| compound | system | theory | remark | thermodynamic energy threshold E_thr at 0 K [eV] |
|---|---|---|---|---|
| dissociative electron capture by C2F3Br in the gas phase giving CFBr + CF2⁻ | parent molecule: bromotrifluoroethylene | ωB97M-V//ωB97X-D3(BJ) | not checked against measurements | 3.35 |